First-principles data

[r²SCAN] Sc-Zn-Ga compound Sc3ZnGa2 (space group #164), Sn at the Ga position (Sn_Ga) (site 2 of 3), 1 out of 12: substitutional energy = 0.2 eV
[TPSS] (110) AgHS surface (space group #40), thickness t = 10.8 Å: ionization potential (IP) = 5.3 eV